FeGa4Sc2Sn2 (I4/mmm), (001) plane strained biaxially by -0.75%
functional: LDA
remark: doubtful
density of states within about 0.2 eV of the Fermi energy: 0.272 states/eV per atom

C4H6N2Se3 (P21/c)
functional: rVV10
remark: doubtful
hole conductivity effective mass (directional harmonic mean): 3.289 m0

Cs2LiYI6 (Fm-3m), +2% uniaxial strain along [110], other dimensions held
functional: TASK
remark: doubtful
electron effective mass: 1.31 m0

Ca4In3Rh (Pmm2)
functional: r2SCAN
average volume per atom: 28.4 Å^3/atom